a free-standing (001) film of 4 cation layers cut from polar orthorhombic (Pca21) Hf0.5Zr0.5O2 (polar axis c, Hf and Zr in alternate planes, with 2 × (O replaced by 2 F) on each face per 26 Å² cell, faces named by its polarization as cut) was studied in HSE06 on r2SCAN+rVV10 geometries (remark: not checked against measurements; the film left that phase as it relaxed, and what it became depends on the search; the k-mesh can miss a band edge), where its ionisation energy (polarization's positive face) equals 8.63 eV, its ionisation energy (polarization's negative face) equals 8.63 eV, its electron affinity (polarization's positive face) equals 2.91 eV, its electron affinity (polarization's negative face) equals 2.91 eV and its calculated band gap (counting any surface states) equals 5.7 eV. a free-standing (010) film of 2 cation layers cut from polar orthorhombic (Pca21) HfO2 (polar axis c, in-plane lattice relaxed, with areas as cut, bare) was studied in one-shot HSE06 on r2SCAN+rVV10 orbitals and geometries (remark: not checked against measurements; the film left that phase as it relaxed, and what it became depends on the search; the k-mesh can miss a band edge), where its ionisation energy (mean of both faces) equals 8.41 eV, its electron affinity (mean of both faces) equals 3.61 eV and its calculated band gap (counting any surface states) equals 4.8 eV. Within one-shot HSE06 on r2SCAN+rVV10 orbitals and geometries, a freestanding (110)-oriented rutile GeO₂ (P42/mnm) film 4 cation layers thick (2×1 supercell, 2 H₂O adsorbed on each surface per 36 Å² cell) (remark: not checked against measurements; sensitive to the arrangement of H; the k-mesh can miss a band edge) is found to have an ionisation energy (mean of both faces) of 8.07 eV, an electron affinity (mean of both faces) of 3.92 eV and a calculated band gap (counting any surface states) of 4.2 eV. Within one-shot HSE06 on r2SCAN+rVV10 orbitals and geometries, a substrate-free ultrathin film of anatase-type TiO₂ (parent space group I41/amd, (101) orientation, 4 cation layers) (relaxed in-plane lattice parameters, as-cut surface areas, clean surfaces) (remark: this method missed its lab check; the k-mesh can miss a band edge) is found to have an ionisation energy (from the bulk band edge, mean of both faces) of 8.38 eV. a free-standing (011) film of 8 cation layers cut from polar orthorhombic (Pca21) ZrO2 (polar axis c, with 1 × (Cl⁻ added on the positive face and H⁺ added on the negative face) per 38 Å² cell) was studied in one-shot HSE06 on r2SCAN+rVV10 orbitals and geometries (remark: not checked against measurements; sensitive to the arrangement of H; the k-mesh can miss a band edge), where its ionisation energy (polarization's positive face) equals 9.10 eV, its ionisation energy (polarization's negative face) equals 6.48 eV, its electron affinity (polarization's positive face) equals 4.14 eV, its electron affinity (polarization's negative face) equals 1.52 eV and its calculated band gap (counting any surface states) equals 5.0 eV.